Q: What does r²SCAN+rVV10 give for the etch step (*O)2Si(OH)2 + H2O(g) → (*O)Si(OH)3 + *OH (H2O breaking the Si-O back bond; once the site has reacted with 1 H2O) on OH-terminated SiO2(101) (α-cristobalite, single silanols, 4.9 OH nm⁻²) (lateral cell size: 1.63 nm²)?
A: The ZPE correction to Ea (adsorbed state → TS) is -0.07 eV, the zero-point vibrational energy (ZPVE) contribution to the transition state energy relative to isolated reactants is 0.04 eV, the ZPE correction to E_ads (before reaction) is 0.11 eV and the ZPE correction to ΔE_rxn (product relative to separated reactants) is 0.11 eV.